Task: estimate the LAK with a full core hole on r2SCAN geometries result for the O atom (of those within 4 Å) whose 1s level changes most at an O vacancy (charge +2) in a-In-Zn-O (cation ratio In:Zn = 1:5) (remark: such values missed their lab check; a learned potential made the glass; some sites aren't minima in HSE06; some sites include a lasting rearrangement of the glass).
Answer: E_centroid (O K-edge XAS, 528–548 eV, 1 eV broadening, calibrated to expt. ZnO peak, avg. of the 11 sites bonded to 1 In + 3 Zn) 538.45 eV, centre of gravity of the oxygen K-edge absorption spectrum over 528–548 eV, with 1 eV broadening and calibration to the measured peak of ZnO, averaged across the 9 sites with 4 Zn as bonded neighbours 538.54 eV, chemical shift of the O K-edge NEXAFS onset from the same atom's defect-free value, mean across 25 sites -0.16 eV, minimum signed shift among 25 sites of the O K-edge NEXAFS onset from that of the same atom in the defect-free cell -1.86 eV, defect-induced shift of the O K-edge XAS onset for the same atom (highest of 25 sites) 0.48 eV and site-to-site variation in the shift of the oxygen K-edge onset (1σ, 25 sites) 0.45 eV

Task: estimate the LAK with a full core hole on r2SCAN geometries result for a hydroxyl's O at interstitial H (charge +1) in a-Ga-Zn-O (cation ratio Ga:Zn = 1:2) (remark: such values missed their lab check; a learned potential made the glass; most sites include a lasting rearrangement of the glass).
Answer: E_centroid (O K-edge XAS, 528–548 eV, 1 eV broadening, calibrated to expt. ZnO peak, avg. of the 7 sites bonded to 1 Ga + 1 Zn) 539.47 eV, E_centroid (O K-edge XAS, 528–548 eV, 1 eV broadening, calibrated to expt. ZnO peak, avg. of the 6 sites bonded to 1 Ga + 2 Zn) 539.58 eV, centre of gravity of the oxygen K-edge absorption spectrum over 528–548 eV, with 1 eV broadening and calibration to the measured peak of ZnO, averaged across the 3 sites with 2 Zn as bonded neighbours 539.45 eV, centre of gravity of the oxygen K-edge absorption spectrum over 528–548 eV, with 1 eV broadening and calibration to the measured peak of ZnO, averaged across the 9 sites with 3 Zn as bonded neighbours 539.30 eV, chemical shift of the O K-edge NEXAFS onset from the same atom's defect-free value, mean across 27 sites 1.81 eV and minimum signed shift among 27 sites of the O K-edge NEXAFS onset from that of the same atom in the defect-free cell 1.13 eV